{"formula": "(11-20)-oriented InGa2Al2As5 surface", "sg": "R3m", "case": "d_slab = 8.1 Å", "xc": "LDA", "nearest-neighbor distance averaged over all atoms [Å]": 2.437, "distance between the top and bottom atomic planes of the slab [Å]": 7.085, "shortest nearest-neighbor distance [Å]": 2.406}